According to r2SCAN, an In atom (bonded to 6 O; 3.44 Å from the defect) at interstitial H (charge +1; as a hydroxyl; nearest metals Zn at 2.5 Å, Ga at 2.5 Å, In at 2.6 Å, In at 3.4 Å and In at 3.4 Å) in InGaZnO4 in the amorphous state (remark: not checked against measurements; a learned potential made the glass; without the cell's charged background, about 0.2 eV higher per unit of positive charge; with the core hole its sign may differ) has a ΔE_B(In 1s, initial state) with respect to the pristine-film In average of -0.46 eV and an In 1s binding energy shift in the initial-state approximation, relative to the same atom without the defect of 0.04 eV.